Q: What does LDA give for multilayer WSe2 (layers: 7, stacking: AbA BcB CaC AbA BcB CaC AbA) (atomic planes listed from the bottom, A/B/C for anions and a/b/c for cations) (remark: not checked against measurements)?
A: The mean electrostatic potential at the atomic positions in layer 2 referenced to that in layer 1 (bottom layer counted first) is -52.6 mV, the mean electrostatic potential at the atomic positions in layer 3 referenced to that in layer 2 (bottom layer counted first) is -65.9 mV, the mean electrostatic potential at the atomic positions in layer 4 referenced to that in layer 3 (bottom layer counted first) is -65.3 mV, the mean electrostatic potential at the atomic positions in layer 5 referenced to that in layer 4 (bottom layer counted first) is -65.1 mV, the mean electrostatic potential at the atomic positions in layer 6 referenced to that in layer 5 (bottom layer counted first) is -65.4 mV and the mean electrostatic potential at the atomic positions in layer 7 referenced to that in layer 6 (bottom layer counted first) is -78.5 mV.

Task: estimate the rev-vdW-DF2 result for a 5-layer stack of MoS2 in AbA BcB CaC AbA CaC stacking (atomic planes listed from the bottom, A/B/C for anions and a/b/c for cations) (remark: not checked against measurements).
Answer: mean electrostatic potential at the atomic positions in layer 2 referenced to that in layer 1 (bottom layer counted first) -52.9 mV, mean electrostatic potential at the atomic positions in layer 3 referenced to that in layer 2 (bottom layer counted first) -63.0 mV, mean electrostatic potential at the atomic positions in layer 4 referenced to that in layer 3 (bottom layer counted first) -61.5 mV and mean electrostatic potential at the atomic positions in layer 5 referenced to that in layer 4 (bottom layer counted first) 51.1 mV

Q: What does LDA give for a 5-layer stack of BN in Ab Ca Bc Ca Ac stacking (atomic planes listed from the bottom, A/B/C for anions and a/b/c for cations) (remark: not checked against measurements)?
A: The mean electrostatic potential at the atomic positions in layer 2 referenced to that in layer 1 (bottom layer counted first) is -131.7 mV, the mean electrostatic potential at the atomic positions in layer 3 referenced to that in layer 2 (bottom layer counted first) is -142.8 mV, the mean electrostatic potential at the atomic positions in layer 4 referenced to that in layer 3 (bottom layer counted first) is 140.4 mV and the mean electrostatic potential at the atomic positions in layer 5 referenced to that in layer 4 (bottom layer counted first) is -12.7 mV.